Within r2SCAN-D4//ωB97X-D3(BJ), the gas-phase dissociative electron attachment e⁻ + RhCp(C2Me2)(CO) → RhCp(CO)⁻ + MeC≡CMe (C2Me2: 2-butyne) (remark: not checked against measurements) is found to have a thermochemical threshold energy at 0 K of 0.42 eV.

Within B2GP-PLYP-D3(BJ)//ωB97X-D3(BJ), the gas-phase dissociative electron attachment e⁻ + GaMe2(OPh) → GaMe(OPh) + CH3⁻ (remark: not checked against measurements) is found to have a thermochemical threshold energy at 0 K of 3.22 eV.

a short-circuited W(110)/wurtzite AlN(0001)/W(110) capacitor (sharp-interface monodomain model, 8 cation planes, W (bcc, Im-3m) strained to the film's in-plane cell) was studied in LDA on r2SCAN+rVV10 geometries (remark: not checked against measurements), where its out-of-plane electric field in the film (negative if it opposes the polarization) equals 4.6 MV/cm.

The etch step (*Si)2(*SiH)CF + HF(g) → (*Si)2CHF + *SiHF (HF breaking the C-Si dimer bond; C in place of the reacting Si atom) on H/Si(100)-(2×1) with H-Si-Si-H dimers (supercell cross-section 1.18 nm²) was studied in transition-state theory on RPBE//r2SCAN+rVV10 (remark: r2SCAN+rVV10 missed its lab check on barriers), where its log10 of the rate of crossing the barrier in s⁻¹ (from the gas at 1 Torr, per free site, 25 °C) equals -23.3, its log10 of the rate of crossing the barrier in s⁻¹ (from the gas at 1 Torr, per free site, 250 °C) equals -11.8 and its log10 of the rate of crossing the barrier in s⁻¹ (from the gas at 1 Torr, per free site, 600 °C) equals -5.6.